r²SCAN+rVV10 gives w-AlN:La with La at 16.7% of cation sites, filling adjacent (0001) cation layers successively (monodomain state, Al40La8N48 cell at its equilibrium lattice parameters) (remark: this method missed its lab check) a clamped-film piezoelectric coefficient d33,f along c of 4.73 pm/V. LDA predicts that the polar Pca2₁ phase of HfO2 with 3.12 cat.% Sr and compensating vacancies on 1.56% of O sites (biaxially strained (-1%) (111) film, one Hf31SrO63 special quasi-random supercell, monodomain state, direction 1 the long axis and direction 3 the polar axis, with P measured from fluorite) (remark: not checked against measurements) has a piezoelectric charge constant d33,f of a clamped film, perpendicular to the film plane of -2.44 pm/V. LDA predicts that AlN (wurtzite), Ca content 8.33% and Ti content 8.33% of cation sites ((0001) film, biaxial strain ε = +2%, one Al40Ca4Ti4N48 quasirandom cell, no domain walls) (remark: the same calculation in r2SCAN+rVV10 missed its lab check) has a piezoelectric charge constant d33,f of a clamped film, perpendicular to the film plane of 10.65 pm/V. LDA predicts that wurtzite GaN with 16.7% Lu on the cation sublattice ((0001) film, biaxial strain ε = +2%, one Ga40Lu8N48 quasirandom cell, no domain walls) (remark: the same calculation in r2SCAN+rVV10 missed its lab check) has a piezoelectric charge constant d33,f of a clamped film, perpendicular to the film plane of 6.76 pm/V. r²SCAN+rVV10 predicts that the polar Pca2₁ phase of ZrO2 with 6.25 cat.% Sc and compensating vacancies on 1.56% of O sites (biaxially strained (+2%) (001) film, one Zr30Sc2O63 special quasi-random supercell, monodomain state, direction 1 the long axis and direction 3 the polar axis, with P measured from fluorite) (remark: not checked against measurements) has a piezoelectric charge constant d33,f of a clamped film, perpendicular to the film plane of -5.94 pm/V. LDA predicts that polar o-HfO2 with 6.25% of the cations replaced by Ce (biaxially strained (-2%) (001) film, one Hf30Ce2O64 special quasi-random supercell, monodomain state, direction 1 the long axis and direction 3 the polar axis, with P measured from fluorite) (remark: not checked against measurements) has a piezoelectric charge constant d33,f of a clamped film, perpendicular to the film plane of -2.40 pm/V. r²SCAN+rVV10 gives wurtzite AlN doped with 50% Sc on the cation sites, with the dopants aligned in continuous columns along the c axis (monodomain state, Al24Sc24N48 cell at its equilibrium lattice parameters) (remark: functionals disagree widely) a clamped-film piezoelectric coefficient d33,f along c of 26.02 pm/V. r2SCAN gives wurtzite GaN with Gd on 8.33% of the cation sites ((0001) film at -2% biaxial strain, one quasi-random Ga44Gd4N48 cell, single domain) (remark: the same calculation in r2SCAN+rVV10 missed its lab check) a piezoelectric charge constant d33,f of a clamped film, perpendicular to the film plane of 1.74 pm/V. r²SCAN+rVV10 gives the polar Pca2₁ phase of Hf0.5Zr0.5O2 with 6.25 cat.% Al and compensating vacancies on 1.56% of O sites (biaxially strained (-2%) (111) film, one Hf15Zr15Al2O63 special quasi-random supercell, monodomain state, direction 1 the long axis and direction 3 the polar axis, with P measured from fluorite) (remark: not checked against measurements; the polar phase is strongly distorted) a piezoelectric charge constant d33,f of a clamped film, perpendicular to the film plane of -3.86 pm/V. r2SCAN predicts that wurtzite ZnO with 33.3% Mg on the cation sublattice ((0001) film, biaxial strain ε = -1%, one Zn32Mg16O48 quasirandom cell, no domain walls) (remark: the same calculation in r2SCAN+rVV10 missed its lab check) has a piezoelectric charge constant d33,f of a clamped film, perpendicular to the film plane of 5.63 pm/V. r2SCAN predicts that the polar Pca2₁ phase of Hf0.5Zr0.5O2 with 3.12 cat.% Ba and compensating vacancies on 1.56% of O sites (biaxially strained (+3%) (111) film, one Zr16Hf15BaO63 special quasi-random supercell, monodomain state, direction 1 the long axis and direction 3 the polar axis, with P measured from fluorite) (remark: not checked against measurements; functionals disagree widely) has a piezoelectric charge constant d33,f of a clamped film, perpendicular to the film plane of -2.45 pm/V. LDA gives polar orthorhombic (Pca21) HfO2 with Gd on 6.25% of the cation sites and compensating vacancies on 1.56% of the O sites ((001) film at +2% biaxial strain, one quasi-random Hf30Gd2O63 cell, single domain, axis 1 the long one and 3 along the polarization as counted from fluorite) (remark: not checked against measurements) a piezoelectric charge constant d33,f of a clamped film, perpendicular to the film plane of -5.70 pm/V.